Computed values

crystal; space group; system; functional; remark; relative energy vs. the Cm ordering with 33% heteroatomic pairs [meV atom⁻¹]
ordered SnS1.25Se0.75; Cm, no. 8; ordered Cm structure with 50% unlike-atom pairs; LDA; doubtful: it includes the strain energy of another functional's geometry; -2.106